SCAN gives TeAsI in P2$_{1}$/m, No. 11 a directional harmonic mean hole mass ⟨1/m$_{h}$*⟩⁻¹ of 0.748 m₀.

MGGAC gives CsAuHgSe$_{2}$ in Cmme, No. 67 a directional harmonic mean hole mass ⟨1/m$_{h}$*⟩⁻¹ of 0.663 m₀.